Simulation summary

| compound | system | theory | remark | vacancy-mediated migration barrier into an adjacent Ru vacancy [eV] |
|---|---|---|---|---|
| Zn-for-Ru substitution in amorphous Ru72B28 | mean over sites | r²SCAN | not checked against measurements; a learned potential made the glass; other atoms move most in some hops; some hops end in hardly any well; sites were chosen for an easy hop of the host's atom | 0.47 |